Calculated properties

DFT (PBEsol) gives hexagonal AlCo3Zr2 in P6_3/mmc, no. 194 a formation energy of -0.5 eV/atom. DFT (r2SCAN) predicts that CoNi2CuPt in C2 has a formation energy of 0.0 eV/atom. hybrid DFT (HSE06) gives WTi2VC4 in C2/m (remark: doubtful: it includes the strain energy of another functional's geometry) a formation energy of -0.7 eV/atom. mBEEF predicts that monoclinic NbO6SnTa in Cm, no. 8 (remark: doubtful: it includes the strain energy of another functional's geometry) has a formation energy of -2.6 eV/atom. DFT (PBEsol) gives tetragonal As2CuLu in P4/nmm, no. 129 a formation energy of -0.8 eV/atom. DFT (PBEsol) predicts that orthorhombic B3FeMn in Cmcm, no. 63 has a formation energy of -0.4 eV/atom. PET-OMat-S (machine-learned potential) predicts that orthorhombic Pd2W in Immm, no. 71 has a formation energy of -0.1 eV/atom. DFT (r2SCAN) predicts that trigonal MnO6Pd2 in P-31m, no. 162 (remark: doubtful: it includes the strain energy of another functional's geometry) has a formation energy of -0.9 eV/atom. TM gives rhombohedral AlIn6P5Sb2 in R3m, no. 160 (remark: doubtful: it includes the strain energy of another functional's geometry) a formation energy of -0.1 eV/atom. DFT (PBEsol) predicts that hexagonal In2Ni3 in P6_3/mmc, no. 194 has a formation energy of -0.2 eV/atom. PET-OMat-S (machine-learned potential) predicts that tetragonal CoNi2Pd in P4/mmm, no. 123 has a formation energy of 0.0 eV/atom. optPBE-vdW predicts that Y8Ti in I4/mmm (remark: doubtful: it includes the strain energy of another functional's geometry) has a formation energy of 0.1 eV/atom. PET-OMAD-S+D3(BJ) (machine-learned potential) predicts that triclinic InPS3Se in P1, no. 1 has a formation energy of -0.4 eV/atom. DFT-LDA predicts that orthorhombic Au5Cu8Pd in Cmmm, no. 65 (remark: doubtful: it includes the strain energy of another functional's geometry) has a formation energy of 0.0 eV/atom. DFT-LDA predicts that orthorhombic Co3Fe2MnNi4 in Pmm2, no. 25 (remark: doubtful: it includes the strain energy of another functional's geometry) has a formation energy of 0.0 eV/atom. SevenNet-0 (machine-learned potential) predicts that orthorhombic BiIn2Se4 in Imma, no. 74 has a formation energy of -0.5 eV/atom. hybrid DFT (HSE06) predicts that orthorhombic FePZr in Pnma, no. 62 has a formation energy of -0.7 eV/atom. DFT (r2SCAN) gives FrPbSb in C2/m a formation energy of -0.4 eV/atom. mBEEF gives monoclinic Ca2O6SiSn in C2/m, no. 12 (remark: doubtful: it includes the strain energy of another functional's geometry) a formation energy of -2.7 eV/atom. DFT (r2SCAN) gives Ag5Te2S in C2/c a formation energy of 0.0 eV/atom. PET-OMAD-S (machine-learned potential) predicts that hexagonal CuH in P6_3mc, no. 186 has a formation energy of 0.1 eV/atom. In the lab, CuH (P63mc) shows a formation enthalpy of 5.1 kcal/mol, or 0.111 eV/atom (298 K). DFT (r2SCAN) predicts that monoclinic Fe2H2TiZr in C2/m, no. 12 (remark: doubtful: a missing or small moment may come from starting with too little spin, or none) has a formation energy of -0.1 eV/atom. MACE-MPA-0 (machine-learned potential) gives trigonal NiPd2Sb6 in P-31m, no. 162 a formation energy of -0.2 eV/atom. hybrid DFT (HSE06) gives cubic O8SnZr3 in P-43m, no. 215 a formation energy of -3.1 eV/atom.